First-principles data

According to r2SCAN, Y2H2O2SeS (Pm) (remark: without LO-TO splitting) has a highest zone-center phonon of 3326 cm⁻¹. According to MEAM (force field), gamma′-Co3Ti (-0.75% (001) biaxial strain) (remark: without LO-TO splitting) has a highest zone-center phonon of 282 cm⁻¹. At the HISS level, SrMgAu2Zn2 intermetallic (P-3m1) (remark: without LO-TO splitting) shows a highest zone-center phonon of 220 cm⁻¹. At the PET-MAD-S 1.6 (machine-learned potential) level, W4Cu3 intermetallic (P6/mmm) (remark: without LO-TO splitting) shows a highest zone-center phonon of 349 cm⁻¹. At the r2SCAN level, Zn4PbSSe4 (R3m) (in the CdZn4SSe4 lattice) (remark: without LO-TO splitting) shows a highest zone-center phonon of 326 cm⁻¹. According to SevenNet-l3i5 (machine-learned potential), Sc2O (P-3m1) (remark: without LO-TO splitting) has a highest zone-center phonon of 480 cm⁻¹. According to PBEsol, SnSi4C3Ge2 (Cm) (remark: without LO-TO splitting) has a highest zone-center phonon of 799 cm⁻¹. At the r2SCAN level, NbPtCu2 intermetallic (P4/mmm) (remark: without LO-TO splitting) shows a highest zone-center phonon of 211 cm⁻¹.